DFT results

With rev-vdW-DF2, we obtain for SiH3Cl adsorbed on Si-terminated CoSi2(111) precovered with 2.7 Me-amd per nm² (1.49 nm² cell, Me-amd: N,N'-dimethylacetamidinate) (remark: this method missed its lab check on clean surfaces; the layer has a lower arrangement that the search missed) a chemisorption or physisorption energy (negative if bound) of -0.56 eV.
Calculations on an isolated Cr adatom on Ir(100) with DFT (PBEsol) (remark: the same calculation in r2SCAN+rVV10 missed its lab check on metal adatoms; functionals disagree on its spin) yield an E_ads (vs. isolated atom, negative = bound) of -4.667 eV.